Simulation summary

At the r²SCAN level, Pd2Al3 (P-3m1, No. 164) (D513, tensile strain along [10-10], remaining stresses relaxed) shows a relative change in volume ΔV/V0 under 15% tensile strain of 6.2 %, a relative change in volume ΔV/V0 under 17.5% tensile strain of 7.0 %, a relative change in volume ΔV/V0 under 20% tensile strain of 7.7 %, a relative change in volume ΔV/V0 under 22.5% tensile strain of 8.3 % and a relative change in volume ΔV/V0 under 25% tensile strain of 9.1 %.
At the r²SCAN level, HfSi2 (Cmcm) (C49 structure, axes c < a < b, in shear on (100) along [001], other stresses relaxed) shows a volumetric strain at a shear strain of 1.4% of 0.0 %, a volumetric strain at a shear strain of 3.5% of 0.2 %, a volumetric strain at a shear strain of 7% of 0.7 % and a volumetric strain at a shear strain of 10.5% of 1.6 %.
According to r²SCAN, Au (Fm-3m) (in tension along [100], other stresses relaxed) (remark: past the first instability in r2SCAN) has a relative change in volume ΔV/V0 under 7.5% tensile strain of 1.2 %.
At the r²SCAN level, copper(I) iodide (F-43m, No. 216) (under (111)[1-10] shear, all other stress components relaxed) shows a volumetric strain at a shear strain of 21% of -1.0 %, a volumetric strain at a shear strain of 24.5% of -1.4 %, a volumetric strain at a shear strain of 28% of -2.0 %, a volumetric strain at a shear strain of 31.5% of -2.5 %, a volumetric strain at a shear strain of 35% of -3.1 % and a volumetric strain at a shear strain of 38.5% of -3.7 %.
At the r2SCAN+rVV10 level, SnS2 (P-3m1) (1T polytype, in shear on (0001) along [1-100], other stresses relaxed) (remark: the indices depend on the axes' setting, which may be turned 180° about c from the usual one) shows a volumetric strain at a shear strain of 1.4% of 0.0 %, a volumetric strain at a shear strain of 3.5% of 0.2 %, a volumetric strain at a shear strain of 5.2% of 0.5 %, a volumetric strain at a shear strain of 6.1% of 0.6 %, a volumetric strain at a shear strain of 7% of 0.8 % and a volumetric strain at a shear strain of 8% of 1.0 %.
According to r²SCAN, platinum dialuminide (Fm-3m, No. 225) (fluorite, under uniaxial compressive stress in the [110] direction) (remark: past the first instability in r2SCAN) has a dilatation ΔV/V0 at an applied compressive strain of 6% of -1.1 %, a dilatation ΔV/V0 at an applied compressive strain of 7% of -1.3 %, a dilatation ΔV/V0 at an applied compressive strain of 7.5% of -1.3 % and a dilatation ΔV/V0 at an applied compressive strain of 8% of -1.4 %.
At the r²SCAN level, cadmium sulfide (F-43m, No. 216) (under (111)[1-10] shear, all other stress components relaxed) shows a volumetric strain at a shear strain of 1.4% of 0.0 %, a volumetric strain at a shear strain of 3.5% of -0.1 %, a volumetric strain at a shear strain of 7% of -0.2 %, a volumetric strain at a shear strain of 10.5% of -0.5 %, a volumetric strain at a shear strain of 14% of -1.0 % and a volumetric strain at a shear strain of 17.5% of -1.5 %.
At the r²SCAN level, ruthenium monosilicide (Pm-3m, No. 221) (under uniaxial strain perpendicular to (111), in-plane lattice parameters fixed) shows a relative change in volume ΔV/V0 under 1.2% tensile strain of 1.2 %, a relative change in volume ΔV/V0 under 3% tensile strain of 3.0 % and a relative change in volume ΔV/V0 under 6% tensile strain of 6.0 %.
At the r²SCAN level, Ti2N (P42/mnm) (anti-rutile-type structure, in tension along [100], other stresses relaxed) shows a relative change in volume ΔV/V0 under 15% tensile strain of 5.7 %, a relative change in volume ΔV/V0 under 17.5% tensile strain of 7.0 %, a relative change in volume ΔV/V0 under 20% tensile strain of 8.5 %, a relative change in volume ΔV/V0 under 22.5% tensile strain of 10.1 %, a relative change in volume ΔV/V0 under 25% tensile strain of 11.9 % and a relative change in volume ΔV/V0 under 27.5% tensile strain of 13.6 %.
According to r²SCAN, LiF (Fm-3m) (in tension along [111], other stresses relaxed) (remark: past the first instability in r2SCAN) has a relative change in volume ΔV/V0 under 32.5% tensile strain of 34.7 %, a relative change in volume ΔV/V0 under 35% tensile strain of 38.3 %, a relative change in volume ΔV/V0 under 37.5% tensile strain of 42.1 %, a relative change in volume ΔV/V0 under 40% tensile strain of 46.1 %, a relative change in volume ΔV/V0 under 42.5% tensile strain of 50.1 % and a relative change in volume ΔV/V0 under 45% tensile strain of 54.9 %.
At the r²SCAN level, indium arsenide (F-43m, No. 216) (hydrostatic tensile loading) shows a relative volume change at 0.8% mean linear strain of 2.4 %, a relative volume change at 2% mean linear strain of 6.1 %, a relative volume change at 4% mean linear strain of 12.5 %, a relative volume change at 6% mean linear strain of 19.1 %, a relative volume change at 8% mean linear strain of 26.0 % and a relative volume change at 10% mean linear strain of 33.1 %.
According to r²SCAN, an ordered alloy with B on 1 of 8 N sites in TiN (Fm-3m) (neutral Ti8N7B cell of symmetry Fm-3m, in tension along [100], other stresses relaxed) has a relative change in volume ΔV/V0 under 1% tensile strain of 0.6 %, a relative change in volume ΔV/V0 under 2.5% tensile strain of 1.6 %, a relative change in volume ΔV/V0 under 5% tensile strain of 3.3 %, a relative change in volume ΔV/V0 under 7.5% tensile strain of 5.0 %, a relative change in volume ΔV/V0 under 10% tensile strain of 6.7 % and a relative change in volume ΔV/V0 under 12.5% tensile strain of 8.4 %.
According to r²SCAN, tungsten carbide (P-6m2, No. 187) (WC-type, uniaxial compression along [2-1-10], other stress components relaxed) has a dilatation ΔV/V0 at an applied compressive strain of 0.8% of -0.5 %, a dilatation ΔV/V0 at an applied compressive strain of 2% of -1.2 %, a dilatation ΔV/V0 at an applied compressive strain of 4% of -2.4 %, a dilatation ΔV/V0 at an applied compressive strain of 6% of -3.7 %, a dilatation ΔV/V0 at an applied compressive strain of 8% of -4.9 % and a dilatation ΔV/V0 at an applied compressive strain of 10% of -6.4 %.
According to r²SCAN, titanium dioxide (P42/mnm, No. 136) (rutile-type structure, shear on (010) along [001], other stresses relaxed) (remark: past the first instability in r2SCAN) has a volumetric strain at a shear strain of 38.5% of 3.9 %.
At the r²SCAN level, molybdenum phosphide (P-6m2, No. 187) (WC-type, (0001)[2-1-10] shear, other stress components relaxed) shows a volumetric strain at a shear strain of 21% of 3.5 %.
According to r²SCAN, gallium antimonide (F-43m, No. 216) (pulled along [111] under a steady isostatic pressure of 8 GPa, otherwise free to deform, stress and strain zeroed after pressurization) has a relative change in volume ΔV/V0 under 15% tensile strain of 8.2 %, a relative change in volume ΔV/V0 under 17.5% tensile strain of 9.5 %, a relative change in volume ΔV/V0 under 20% tensile strain of 9.9 %, a relative change in volume ΔV/V0 under 22.5% tensile strain of 10.5 % and a relative change in volume ΔV/V0 under 25% tensile strain of 9.8 %.
At the r²SCAN level, palladium monosilicide (Pnma, No. 62) (structure type MnP, b < a < c, shear plane (010), shear direction [100], all other σij = 0) shows a volumetric strain at a shear strain of 21% of 3.3 %, a volumetric strain at a shear strain of 24.5% of 4.0 % and a volumetric strain at a shear strain of 28% of 4.4 %.
At the r²SCAN level, NbAl3 (I4/mmm) (D022 structure, under a constant hydrostatic tension of 2 GPa, in tension along [100], other stresses relaxed, stress and strain counted from the hydrostatic state) (remark: past the first instability in r2SCAN) shows a relative change in volume ΔV/V0 under 15% tensile strain of 9.1 %, a relative change in volume ΔV/V0 under 15.7% tensile strain of 9.3 %, a relative change in volume ΔV/V0 under 16.2% tensile strain of 9.4 %, a relative change in volume ΔV/V0 under 16.9% tensile strain of 9.5 % and a relative change in volume ΔV/V0 under 17.5% tensile strain of 8.9 %.